short-circuited TiN(110)/Hf₀.₅Zr₀.₅O₂(001)/TiN(110) capacitor with a ferroelectric Pca2_1 film, cation-ordered monodomain film of 8 cation layers, rocksalt TiN electrodes strained to the film lattice, sharp interfaces, P relative to cubic fluorite; r2SCAN+rVV10 (remark: not checked against measurements); out-of-plane electric field in the film (negative if it opposes the polarization): -7.9 MV/cm
isolated platinum adatom on the (111) surface of rhodium subjected to 3% tensile biaxial strain; r2SCAN+rVV10 (remark: this method missed its lab check on metal adatoms; the slab's magnetism may be an artefact); adsorption energy from the free atom (negative if bound): -4.940 eV
OH-terminated α-cristobalite SiO₂(101), 4.9 single SiOH/nm², reaction O-Mn(iPr-amd)* + H2 → O-MnH* + HiPr-amd (co-reactant's ligand exchange; following O-H* + Mn(iPr-amd)2 → O-Mn(iPr-amd)* + HiPr-amd; the grafted Mn is bonded to one O and one OH of the surface; iPr-amd = N,N'-diisopropylacetamidinato), 1.63 nm² simulation cell; transition-state theory on RPBE//r2SCAN+rVV10 (remark: r2SCAN+rVV10 missed its lab check on barriers; a lower path may exist); log10 of the rate of crossing the barrier in s⁻¹ (from the gas at 1 Torr, per free site, 100 °C): -9.7; log10 of the rate of crossing the barrier in s⁻¹ (from the gas at 1 Torr, per free site, 200 °C): -6.9; log10 of the rate of crossing the barrier in s⁻¹ (from the gas at 1 Torr, per free site, 300 °C): -5.0; log10 of the rate of crossing the barrier in s⁻¹ (from the gas at 1 Torr, per free site, 400 °C): -3.7
m-HfO₂, Y-Li pair (Y_Hf–Liᵢ), charge +1, spin 1/2, about C1 symmetry, nucleus: Li with 5 O at 1.80 to 2.19 Å and 3 Hf at 2.43 to 2.81 Å, part of the defect, 5.15 Å from the atom with the most spin; HSE06 hybrid DFT (remark: a lower, rearranged state exists); isotropic ⁷Li hyperfine coupling a: -0.02 MHz; axial ⁷Li hyperfine coupling b (A∥ = a + 2b): 0.20 MHz; quadrupole coupling eQVzz/h of ⁷Li: 0.23 MHz; field-gradient asymmetry η: 0.38; net spin on the atom (in its Voronoi cell): 0.000 electrons
Ru(cyclo[CCHCHCHCHCH])* → Ru* + cyclo[CCHCHCHCHCH]* on Al/Ru-terminated RuAl(110); optB88-vdW//rev-vdW-DF2 (remark: the same calculation in rev-vdW-DF2 missed its lab check; an adsorbate's ring lies on the surface, and has nearly left its metal; the saddle has no imaginary mode on a rigid slab); activation barrier from the adsorbed reactant: 1.44 eV
SiH₂Br₂(ads) on Mo₅Si₃(110) with Si termination; detailed balance with unit sticking on r2SCAN+rVV10//rev-vdW-DF2 (remark: the same calculation in rev-vdW-DF2 missed its lab check on binding energies); log10 of the desorption rate constant in s⁻¹ (200 °C): 0.1; log10 of the desorption rate constant in s⁻¹ (300 °C): 3.0; log10 of the desorption rate constant in s⁻¹ (400 °C): 5.0
zinc-blende CdS (F4̄3m), Cd-site Au (Au_Cd); r2SCAN meta-GGA (remark: this charge state isn't settled); Bader charge of the Au atom (defect charge +2): 0.25 e; Bader charge of the Au atom (defect charge -1): 0.12 e
HfSiO4 (I41/amd), Mn on Hf's site, charge +1, spin 2, about Cs symmetry, nucleus: Mn with 6 O at 1.89 to 2.10 Å, part of the defect and with the most spin; HSE06 hybrid DFT (remark: transition-metal guests' couplings missed their lab check; the ground state is unsure; the orbital term is left out, and may be large); principal ⁵⁵Mn hyperfine value (smallest in size): -96.7 MHz; principal ⁵⁵Mn hyperfine value (middle in size): -108 MHz; principal ⁵⁵Mn hyperfine value (largest in size): -110 MHz; core-polarization part of the isotropic ⁵⁵Mn hyperfine coupling: -202 MHz
WSi2, step along [1-11] on the (110) surface, C11b structure, unreconstructed, one layer high, from the vicinal (4 3 -1) surface with terraces 13.7 Å wide, third lowest-energy edge termination in PBEsol at midway chemical potentials, whose least coordinated atom is W with 5 neighbours, with 1 fewer Si atom per period than the crystal and its terraces would have; DFT (PBEsol) (remark: the same calculation in r2SCAN+rVV10 missed its lab check); step formation energy per period (chemical potentials midway between the pure elements' limits): 1938 meV; step formation energy per length (chemical potentials midway between the pure elements' limits): 429.0 meV/Å; step formation energy per period (W-rich, at pure W's chemical potential): 1603 meV; step formation energy per period (Si-rich, at pure Si's chemical potential): 2274 meV
phosphosilicate glass (PSG) with P:Si = 1:8 (Si₃₂P₄O₇₄ model), reaction Si-O + CH3OH → Si-OCH3 + H-O of one molecule with one Si-O bond, local geometry of one 1.63 Å bond selected for an energetically low transition state: target Si linked to 4 O, outgoing O to 1 P and 1 Si at 155° relative to the reacting bond; transition-state theory on r2SCAN+rVV10 (remark: not checked against measurements; the glass is a bond-switching model; rough, as the saddle's unstable mode wasn't resolved; no tunnelling or back reaction); log10 of the prefactor in s⁻¹ (including the zero-point term, 900 °C): 13.1
isolated Cs atom on substrate-free 1H-WSe₂ single layer with a same-side Se vacancy pair on nearest-neighbour sites of the upper face; RPBE on r2SCAN+rVV10 geometries (remark: not checked against measurements); barrier to pass through the sheet from where it lands (from above): 10.19 eV; barrier to pass through the sheet from where it lands (from below): 9.83 eV
additional N atom in a-TaC, in one cell, at the highest saddle of the easiest endless path, with nearby atoms C 1.35, Ta 2.01, Ta 2.06 Å away; r2SCAN meta-GGA (remark: a learned potential made the glass); imaginary vibrational frequency of N in the fixed host (lowest of three modes): 162 cm⁻¹; vibrational frequency of N in the fixed host (middle of three modes): 679 cm⁻¹; vibrational frequency of N in the fixed host (highest of three modes): 958 cm⁻¹